{"compound": "monolayer F-terminated Si(111) (one F per top Si atom) after uptake of a further 5.2 F atoms per nm²", "system": "reaction HF(g) → F(surface) + 1/2 H2(g), 1.15 nm² cell", "method": "HSE06//r²SCAN+rVV10", "remark": "r2SCAN+rVV10 missed its lab check on metals; a rebuilt layer, which a real surface needn't reach", "ΔEr averaged over coverage from 0 to this value [eV]": -0.84}
{"compound": "initially bare Ru(10-10), after adsorbing 17.4 F per nm²", "system": "reaction 1/2 F2(g) → F(surface), 0.92 nm² cell", "method": "r²SCAN+rVV10", "remark": "this method missed its lab check; a rebuilt layer, which a real surface needn't reach; its electronic state is in doubt; r2SCAN+rVV10's magnetism here may be an artefact", "ΔEr averaged over coverage from 0 to this value [eV]": -3.01, "ΔEr averaged over the coverage interval starting at 13.1 nm⁻² and ending at this coverage [eV]": -2.27}
{"compound": "(10-10) surface of GaN, capped with one NH2 per top-layer Ga and one H per top-layer N, in which 1.0 NH2 per nm² have been replaced by F", "system": "reaction NH2(surface) + 1/2 F2(g) → F(surface) + 1/2 N2(g) + H2(g), 0.99 nm² cell", "method": "rev-vdW-DF2//r²SCAN+rVV10", "remark": "not checked against measurements", "ΔEr averaged over coverage from 0 to this value [eV]": -2.78}
{"compound": "O adsorbed at 12.5 per nm² on Ge(100)-(2×1) with one H terminating each dimer atom", "system": "reaction H2O(g) → O(surface) + H2(g), 1.28 nm² cell", "method": "rev-vdW-DF2//r²SCAN+rVV10", "remark": "r2SCAN+rVV10 missed its lab check on metals; a rebuilt layer, which a real surface needn't reach", "ΔEr averaged over coverage from 0 to this value [eV]": -0.21}
{"compound": "S-covered Mo(211) at a coverage of 1.0 S atoms/nm², starting from the clean surface", "system": "reaction S(g) → S(surface), 0.97 nm² cell", "method": "RPBE//r²SCAN+rVV10", "remark": "r2SCAN+rVV10 missed its lab check; r2SCAN+rVV10's magnetism here may be an artefact", "ΔEr averaged over coverage from 0 to this value [eV]": -5.35}
{"compound": "4H-SiC(000-1), with one H on each top C atom, after adsorbing 4.1 HF per nm²", "system": "reaction HF(g) → HF(surface, split or whole), 0.98 nm² cell", "method": "(RPA+rSE)@PBEsol//r²SCAN+rVV10", "remark": "r2SCAN+rVV10 missed its lab check on metals; a rebuilt layer, which a real surface needn't reach; on the hexagonally stacked one of this polytype's two terraces", "ΔEr averaged over coverage from 0 to this value [eV]": -1.23}
{"compound": "initially bare α-Al2O3(0001), after replacing 7.3 O per nm² by S", "system": "reaction O(surface) + H2S(g) → S(surface) + H2O(g), 1.37 nm² cell", "method": "RPBE//r²SCAN+rVV10", "remark": "not checked against measurements; a rebuilt layer, which a real surface needn't reach", "ΔEr averaged over coverage from 0 to this value [eV]": 0.31, "ΔEr averaged over the coverage interval starting at 5.1 nm⁻² and ending at this coverage [eV]": 0.29}
{"compound": "initially bare α-quartz SiO2(0001), closed by siloxane bridges, after replacing 1.4 O per nm² by S", "system": "reaction O(surface) + 1/2 S2(g) → S(surface) + 1/2 O2(g), 1.44 nm² cell", "method": "HSE06//r²SCAN+rVV10", "remark": "not checked against measurements", "ΔEr averaged over coverage from 0 to this value [eV]": 3.33}